First-principles data

According to PET-OMat-S+D3(BJ) (machine-learned potential), hexagonal Ba3As2P [P-62m] has a heat of formation of -1.03 eV per atom.

At the DFT-r2SCAN level, orthorhombic Sc4Y3Te [Cmmm] shows an average volume per atom of 29.8 Å3/atom.

According to DFT-PBEsol, trigonal Bi2CF2 [P-3m1] (keeping the Y2CF2 lattice) has an isotropic shear modulus μ (Hill approximation) of 44.25 GPa, a VRH Young's modulus of 122.9 GPa, a second-order elastic constant C11 of 218.9 GPa, a second-order elastic constant C12 of 164.3 GPa, a second-order elastic constant C13 of 156.1 GPa and a second-order elastic constant C33 of 262.7 GPa.

At the DFT-PBEsol level, trigonal Ni2Au [P-3m1] shows an average volume per atom of 12.9 Å3/atom.

At the DFT-PBEsol level, tetragonal RbMgAs [P4/nmm] shows an average volume per atom of 28.2 Å3/atom.

According to MACE-MPA-0 (machine-learned potential), triclinic HfTiFe3Sb2 [P1] has an average volume per atom of 15.7 Å3/atom.

At the HSE06+D3(BJ) level, trigonal MoCl6 [P-31m] shows a computed E_g^dir of 1.819 eV.

According to mTASK, SrFeCr2O8 [P-3m1] (+2% uniaxial strain along [11-20]) has a total magnetic moment per atom of 0.33 μ_B/atom.

At the PBEsol+DMFT level, monoclinic HfCr2N [Cm] shows a long-time d-shell moment in the paramagnet (maximum over sites) of 3.082 μB and a maximum instantaneous local moment of a d shell of 3.465 μB.

At the DFT-r2SCAN level, Cr3Si-type Nb3Si (+2.4% biaxial strain parallel to (111), zero out-of-plane strain) shows an optical reflectivity at a wavelength of 589 nm of 58.16 %, a RI at 589 nm of 3.818, a k at 589 nm of 3.645, a RI at 193 nm of 1.951 and a k at 193 nm of 2.495.

At the SevenNet-l3i5 (machine-learned potential) level, L12 Ni3Ge shows a B_0 of 188 GPa.

According to DFT-PBEsol, tetragonal GdSc2ZnN [P4/mmm] (under 10 GPa pressure) has a total magnetic moment per atom of 1.48 μ_B/atom.

At the TM level, Nb4GaS8 [F-43m] (at 8 GPa) shows an electronic DOS in a window of about ±0.4 eV centered on the Fermi energy of 0.458 states/eV per atom.

According to DFT-r2SCAN, hexagonal Al3Y3AgCuIn [P-6] has a heat of formation of -0.52 eV per atom.

According to DFT-PBEsol, Pt2SnGeSe2 [P21] (-3% biaxial strain in the (001) plane) has a strain-induced change in total energy of 31.73 meV/atom and a mean in-plane stress σ_∥ (positive = tensile) of -8.973 GPa.

According to DFT-PBEsol, tetragonal NbZn2Tl [P4/mmm] has a D_calc of 10.57 g/cm³, a mean NN distance of 2.864 Å, a cell parameter a of 4.098 Å, a cell length c of 4.003 Å and a mean bond length between the Tl site and its 12 nearest neighbours of 2.876 Å.

At the RPA@r2SCAN level, Ta2W3Sn [Cmmm] shows a heat of formation of 0.12 eV per atom.

At the DD-r2SCANH level, trigonal Mo2SSe3 [P3m1] shows a computed E_g^dir of 1.566 eV.

At the GFN1-xTB (tight binding) level, Ga3BAs4 [Cm] shows an average volume per atom of 21.0 Å3/atom.

At the DFT-PBEsol level, TaNiCo2 [P4/mmm] shows an average volume per atom of 11.7 Å3/atom.

At the DFT-HSE06 level, cubic Cd3SbBr3 [Pm-3m] (biaxial ε_∥ = -2.4%, (111) plane) shows a computed bandgap energy of 0.00 eV.

According to DFT-PBEsol, UCo6Ge6 [P6/mmm] (+0.8% uniaxial strain along [11-20]) has an average volume per atom of 13.2 Å3/atom.

According to DFT-r2SCAN, V3Co7 [C2/m] has an electronic DOS in a window of about ±0.2 eV centered on the Fermi energy of 0.870 states/eV per atom.

According to DFT-HSE06, rhombohedral CrNiF6 [R-3] (biaxial ε_∥ = -1%, (0001) plane) has a relative change in the (0001) interplanar spacing of 0.518 %.